BaSrInSbO6 (F-43m, no. 216) by hybrid DFT (HSE06) => theoretical band gap 3.0 eV
Mg7Fe(O2)8 (R-3, no. 148) by DFT (r2SCAN) => ΔEf -1.7 eV per atom
GeAs4S8 (F-43m, no. 216) by r²SCAN+rVV10 => ΔEf -0.1 eV per atom
cubic perovskite strontium germanate, gallium replacing germanium by r²SCAN, against HSE06's band edges => energy separation between the deepest defect level and the nearest band edge 0.44 eV, dopant acceptor ionization energy EA − EV 0.44 eV
KCa7(O2)8 (P1) by r²SCAN0 (remark: the magnetic order is undecided) => maximum on-site magnetic moment 0.32 μ_B, saturation magnetic polarisation Js 0.04 T, energy of the lowest non-ferromagnetic order relative to the ferromagnetic state 0.0 meV per magnetic atom
B2 LuZn (Pm-3m) by DFT (r2SCAN) => magnetic moment per atom 0.0 Bohr magnetons per atom
Sc7Cu2Te2 (Imm2, no. 44) by DFT (r2SCAN) => ΔEf -0.6 eV per atom
Pr3SnC (Pm-3m, no. 221) by DFT (r2SCAN) => average volume per atom 27 Å³/atom
Bi25GaO39 (P1, no. 1) by DFT (r2SCAN) => ρ 9.16 g/cc, energy relative to competing phases 3 meV/atom, cohesive energy per atom 3.94 eV per atom
Bi6FeNb3O18 (P1) by DFT (r2SCAN) => magnetic moment per atom 0.0 Bohr magnetons per atom
BaAgP (P63/mmc) by r²SCAN+rVV10 => theoretical band gap 0.4 eV
CaTa2Ir2 (I4/mmm, no. 139) by DFT (r2SCAN) => ρ 12.72 g/cc, energy relative to competing phases -17 meV/atom, cohesive energy per atom 7.02 eV per atom, density of states at the Fermi level 0.54 per eV per atom